Simulation summary

the gas-phase reaction Rh(EtCp)(cod) → Rh(EtCp) + cod (cod: 1,5-cyclooctadiene) was studied in PBE0-D3(BJ), where its d_min(Rh-C) to the leaving ligand in the reactant equals 2.096 Å, its d_max(Rh-C) to the leaving ligand in the reactant equals 2.110 Å, its total Wiberg-Mayer bond index to the leaving ligand equals 2.03, its sum of Bader atomic charges over the leaving ligand in the reactant equals -0.23 e and its D_e (frozen fragment geometries) equals 505 kJ/mol.
the gas-phase reaction Rh(Me-amd)(cod) → Rh(Me-amd) + cod (Me-amd: N,N'-dimethylacetamidinato, cod: 1,5-cyclooctadiene) was studied in PBE0-D3(BJ), where its d_min(Rh-C) to the leaving ligand in the reactant equals 2.092 Å, its d_max(Rh-C) to the leaving ligand in the reactant equals 2.115 Å, its total Wiberg-Mayer bond index to the leaving ligand equals 2.00, its sum of Bader atomic charges over the leaving ligand in the reactant equals -0.16 e and its D_e (frozen fragment geometries) equals 481 kJ/mol.